Within HSEsol, FrTaCl$_6$ [#148] is found to have a magnetization M of 0.00 Bohr magnetons per atom. MgMnSe$_2$ [#122] was studied in r2SCAN+rVV10, where its magnetization M equals 0.00 Bohr magnetons per atom. Within r²SCAN, LuCoSi [P63mc] is found to have a magnetization M of 0.00 Bohr magnetons per atom. W2MnB2 [P4/mbm] was studied in PBEsol, where its magnetization M equals 0.00 Bohr magnetons per atom. Within r2SCAN+rVV10, BaNi$_3$Zn$_2$Si$_3$ [#63] is found to have a magnetization M of 0.00 Bohr magnetons per atom. Within r²SCAN, KBePO$_4$ [#33] is found to have a magnetization M of 0.00 Bohr magnetons per atom. SrHgTi$_2$O$_6$ [#71] was studied in PBE, where its magnetization M equals 0.00 Bohr magnetons per atom. rock-salt ScAs [Fm-3m] was studied in r²SCAN, where its magnetization M equals 0.00 Bohr magnetons per atom.